First-principles data

formula & method & distance between the newly bonded Y and I atoms in the first product [Å] & MBO(Y–I) for the new bond in the first product & Hirshfeld charge of Y in the first product [e] & Si–Cl internuclear separation for the new bond in the second-listed product [Å] & Si–Cl Mayer bond order in the second product (new bond) & Hirshfeld atomic charge of Si in the second reaction product [e] \\
\hline
the gas-phase ligand exchange YCl3 + SiH2I2 → YCl2I + SiH2ClI & ωB97X-D3(BJ) & 2.77 & 1.07 & 0.80 & 2.04 & 1.18 & 0.30 \\